Simulation summary

Formula, System, Theory, "d(C_ads–Ru_surf), shortest [angstrom]", d_max(Ru-C) within the adsorbate [angstrom], Longest C-C bond length in the adsorbate [angstrom]
Ru(EtCp)(dmpd) adsorbed on Ru(0001) precovered with 1.3 (EtCp) per nm², "1.59 nm² cell, dmpd: 2,4-dimethylpentadienyl", rev-vdW-DF2, 2.34, 2.31, 1.53